LDA predicts that a substitutional Cd dopant (CdGe) (site 2 of 2) in 4H-Ge (1 in 72) (remark: doubtful: it includes the strain energy of another functional's geometry) has a substitution energy of 1.20 eV.
WC predicts that an In substitutional on Sb (InSb) in hafnium titanium gallium antimonide (Hf3Ti7Ga3Sb3) [P-62m] (1 in 6) (remark: doubtful: it includes the strain energy of another functional's geometry) has a substitution energy of 1.26 eV.
r2SCAN gives a Pd substitutional on Au (PdAu) in Mg2Y3Au2AgIn [Cm] (1 in 6) a substitution energy of 0.18 eV.
PBEsol gives Re substituting for Nb in A15 Nb3Ge [Pm-3n] (1 in 24) a substitution energy of -0.11 eV.
PET-OMat-S (machine-learned potential) predicts that a Si substitutional on C (SiC) (site 2 of 2) in Lu4B3C4 [P2/m] (1 in 16) has a substitution energy of 3.07 eV.
HSE06 gives Mn substituting for Cu in delafossite CuInO2 [R-3m] (1 in 7) (remark: doubtful: it includes the strain energy of another functional's geometry) a substitution energy of -0.41 eV.
r2SCAN predicts that a Rh substitutional on Ir (Rh_Ir) in VMnIr2 intermetallic [P4/mmm] (1 in 16) (remark: doubtful) has a substitution energy of 0.18 eV.
r2SCAN gives a K substitutional on Sr (KSr) in strontium silver copper antimonide (SrAgCu2Sb2) [P-3m1] (1 in 4) a substitution energy of 1.46 eV.
PET-OMat-S (machine-learned potential) predicts that an Al substitutional on Li (AlLi) (site 1 of 3) in lithium tantalum oxide (Li7TaO6) [R3] (1 in 14) has a substitution energy of 3.08 eV.
WC gives a Sn substitutional on Rh (SnRh) in strontium indium rhodium oxide (Sr3InRhO6) [R-3c] (1 in 4) (remark: doubtful: it includes the strain energy of another functional's geometry) a substitution energy of -0.38 eV.
PBEsol predicts that a Pd substitutional on Ni (PdNi) (4-fold site) in Sr2IrNi3Sn4 intermetallic [P-4m2] (1 in 12) has a substitution energy of -0.94 eV.
OFR2 predicts that W substituting for V in VCuAl [P4/nmm] (1 in 8) (remark: doubtful: it includes the strain energy of another functional's geometry) has a substitution energy of 0.30 eV.
PBEsol gives a Pb substitutional on Bi (PbBi) (site 1 of 2) in calcium bismuth sulfide (Ca8Bi5S) [I-4] (1 in 10) a substitution energy of 1.14 eV.
optB88-vdW gives a Sn substitutional on In (SnIn) in Nb3In intermetallic [P4/mmm] (1 in 8) (remark: doubtful: it includes the strain energy of another functional's geometry) a substitution energy of 0.02 eV.
WC predicts that a Fe substitutional on Zn (FeZn) (site 2 of 2) in magnesium cadmium zinc oxide (MgCd2Zn2O5) [Cm] (1 in 6) (remark: doubtful: it includes the strain energy of another functional's geometry) has a substitution energy of 0.83 eV.
r2SCAN gives a N substitutional on Se (NSe) (next to 2 Cu and 2 Ge) in orthorhombic Cu2GeSe3 [Imm2] (1 in 15) a substitution energy of 1.44 eV.
PET-MAD-S 1.6 (machine-learned potential) predicts that a W substitutional on Ta (WTa) in tantalum silicide (TaSi2) [P3112] (1 in 9) has a substitution energy of 0.79 eV.
r2SCAN predicts that an Au substitutional on Ni (Au_Ni) (11-fold site) in VNi intermetallic [Pnma] (1 in 16) has a substitution energy of 0.89 eV.
MS1 gives a Ti substitutional on Sc (TiSc) (8-fold site) in scandium silicide (Sc5Si3) [P63/mcm] (1 in 30) (remark: doubtful: it includes the strain energy of another functional's geometry) a substitution energy of 0.36 eV.
WC predicts that a Bi substitutional on Sn (BiSn) in HfCuSn intermetallic [I4/mmm] (1 in 10) (remark: doubtful: it includes the strain energy of another functional's geometry) has a substitution energy of 0.77 eV.
MACE-MPA-0 (machine-learned potential) gives a Ni substitutional on Rh (NiRh) (8-fold site) in ScRh4Ga3 intermetallic [R-3m] (1 in 16) a substitution energy of 0.94 eV.
PBEsol predicts that a Ti substitutional on vanadium (Ti_V) in barium vanadium oxide (Ba3V2O8) [R-3m] (1 in 4) has a substitution energy of 1.77 eV.
HSE06 gives a Te substitutional on P (TeP) in Hg2GeSiP4 [I-4] (1 in 20) (remark: doubtful) a substitution energy of 1.37 eV.
BEEF-vdW predicts that a La substitutional on Y (LaY) in YRu2CP [C2/c] (1 in 6) (remark: doubtful: it includes the strain energy of another functional's geometry) has a substitution energy of 0.29 eV.
r2SCAN predicts that a C substitutional on P (CP) (site 3 of 8) in indium gallium phosphide (InGa7P8) [R3m] (1 in 24) has a substitution energy of 2.94 eV.
PET-OMat-S (machine-learned potential) predicts that Au substituting for Ni (next to 6 Al and 6 Ni) in Ni5Al3 [Cmmm] (1 in 20) has a substitution energy of 0.66 eV.
r2SCAN gives In substituting for Mg in SrMg2Cu2Sn2 [R-3m] (1 in 8) a substitution energy of 0.69 eV.
r²SCAN+SOC predicts that Zr substituting for Ti (site 2 of 2) in Ti3NbGe8 [C222] (1 in 6) (remark: doubtful: it includes the strain energy of another functional's geometry) has a substitution energy of -0.30 eV.
r²SCAN+D3(BJ)-ATM gives a Br substitutional on S (BrS) in rubidium gold zinc sulfide (RbAuZnS2) [C2/m] (1 in 12) a substitution energy of 1.35 eV.
r2SCAN predicts that P substituting for Si (site 6 of 14) in GeSi7 [P1] (1 in 28) has a substitution energy of 0.31 eV.
HSE06 gives Y substituting for Nb (6-fold site) in Nb3B2 [P4/mbm] (1 in 18) a substitution energy of 2.89 eV.
r²SCAN+D4 predicts that S substituting for N (site 3 of 7) in In3GaAl3N7 [R3m] (1 in 21) has a substitution energy of 0.93 eV.